Calculated properties

MgCdZnSe<sub>3</sub> [R3m], on the lattice of MgCdZnS3 | r2SCAN+rVV10 | calculated band-gap energy: 2.0 eV
GePb<sub>2</sub>C<sub>2</sub>Sn [I-4m2] | hybrid DFT (HSE06) | calculated band-gap energy: 0.0 eV
KSmSe<sub>2</sub> [R-3m] | DFT-PBEsol | calculated band-gap energy: 0.0 eV
WAl3 [P4/mmm] | OFR2 | calculated band-gap energy: 0.0 eV
ZnGeO<sub>3</sub> [Amm2], +1% uniaxial strain along [010] | HSEsol | calculated band-gap energy: 3.2 eV
ordered Cd<sub>0.5</sub>Hg<sub>0.5</sub>Se [Cm] | revTPSS | calculated band-gap energy: 0.0 eV
In<sub>2</sub>SnPb [F222] | HISS | calculated band-gap energy: 0.0 eV
HfAu<sub>4</sub>Zn [P-1] | hybrid DFT (HSE06) | calculated band-gap energy: 0.0 eV
NaInI<sub>4</sub> [I-4] | DFT (r2SCAN) | calculated band-gap energy: 3.2 eV
TaMoN<sub>2</sub> [Cmc2<sub>1</sub>] | MS0 | calculated band-gap energy: 0.0 eV
In<sub>4</sub>N<sub>2</sub>PAs [I-42m] | HLE17 | calculated band-gap energy: 0.0 eV
SrCaZnN<sub>2</sub> [I4mm] | LAK | calculated band-gap energy: 1.3 eV
MoOBr<sub>2</sub>I<sub>2</sub> [C2/m], +1.5% biaxial strain in the (001) plane | hybrid DFT (HSE06) | calculated band-gap energy: 0.0 eV
Ge<sub>2</sub>C [I-4m2] | SG4 | calculated band-gap energy: 0.0 eV
ScInAlN3 [P3m1] | DD-PBE0 | calculated band-gap energy: 2.6 eV
Mg<sub>2</sub>HfIn [P4/mmm] | SOGGA11 | calculated band-gap energy: 0.0 eV
HfSiC<sub>2</sub> [Pmc2<sub>1</sub>], -2.4% biaxial strain in the (001) plane | TASK | calculated band-gap energy: 0.8 eV
Fe<sub>3</sub>RuAl<sub>8</sub> [Immm] | hybrid DFT (HSE06) | calculated band-gap energy: 1.0 eV
K<sub>2</sub>AuF [R-3m] | hybrid DFT (HSE06) | calculated band-gap energy: 1.9 eV
4Hb-TaS2 [P63/mmc], +1% biaxial strain in the (0001) plane | WC | calculated band-gap energy: 0.0 eV
Mg<sub>2</sub>HfO<sub>4</sub> [C2/m] | DD-RSH-CAM | calculated band-gap energy: 7.5 eV
Sc<sub>3</sub>AuIn<sub>2</sub>Al<sub>3</sub> [P-62m] | HSE12 | calculated band-gap energy: 0.0 eV
BaSr<sub>2</sub>Ti<sub>3</sub>O<sub>9</sub> [P4/mmm] | PBE0-1/3 | calculated band-gap energy: 4.8 eV
VZn<sub>3</sub> [Cmcm] | vdW-DF-cx | calculated band-gap energy: 0.0 eV
Al3ZnIn2 [P4/mmm] | hybrid DFT (HSE06) | calculated band-gap energy: 0.0 eV
Na<sub>2</sub>TaBiO<sub>6</sub> [R3], -1.6% biaxial strain in the (10-10) plane | DD-r2SCANH | calculated band-gap energy: 3.4 eV
BeZnS<sub>2</sub> [P-4m2] | PBE0 | calculated band-gap energy: 4.8 eV
orthorhombic GaZn₂CsSe₄ [I222] | DFT (r2SCAN) | calculated band-gap energy: 2.2 eV
LiBiF<sub>6</sub> [P312] | DFT (LDA) | calculated band-gap energy: 2.6 eV
BaGe<sub>2</sub> [I4<sub>1</sub>/amd], on the lattice of BaSi2 | SCAN | calculated band-gap energy: 0.0 eV [observed: unstrained BaGe2 (orthorhombic, Pnma): band gap 1.0 eV]
Mg<sub>3</sub>ZrIr<sub>4</sub> [P4/mmm], on the lattice of Mg3TaIr4 | hybrid DFT (HSE06) | calculated band-gap energy: 0.0 eV
MgCu<sub>2</sub>PbTe<sub>4</sub> [I-42m] | optB88-vdW | calculated band-gap energy: 0.0 eV